{"formula": "Ni2O3", "sg": "Ia-3", "xc": "SevenNet-0 (machine-learned potential)", "remark": "without LO-TO splitting", "ω_max(Γ) [1/cm]": 381}
{"formula": "CdPbSeTe", "sg": "#129", "case": "under 2 GPa", "xc": "r2SCAN", "computed band gap [eV]": 0.20}
{"formula": "TaRu", "sg": "P4/mmm", "case": "-0.75% uniaxial strain along [001]", "xc": "SG4", "computed band gap [eV]": 0.00}
{"formula": "Sn₄S₃Se", "sg": "#38", "case": "under 1.5 GPa", "xc": "rev-vdW-DF2", "remark": "doubtful: the gap is so narrow that the bands may be inverted", "hole eff. mass (directional harmonic avg.) [m0]": 0.094}
{"formula": "Sc₁₀FeRu", "sg": "#2", "xc": "PBEsol", "density of states within about 0.4 eV of the Fermi energy [states/eV per atom]": 1.187}
{"formula": "Hf₃Ti₃CoSeS", "sg": "#174", "case": "ε_biax = -0.8% in the (0001) plane", "xc": "PBEsol+DMFT", "long-time d-shell moment in the paramagnet (maximum over sites) [μB]": 0.137, "largest instantaneous d-shell magnetic moment [μB]": 1.614, "m*/m_band": 1.141}
{"formula": "ferberite (FeWO4)", "sg": "P2/c", "xc": "PBEsol", "real part of the complex refractive index at 193 nm": 1.758, "experiment": "refractive index = 2.4 (ferberite, at 671 nm)"}
{"formula": "Mn3Co3Pt2Ni2", "sg": "P4mm", "xc": "PET-OMat-S (machine-learned potential)", "lowest optical phonon frequency at Γ (imaginary shown as negative) [1/cm]": 49.82}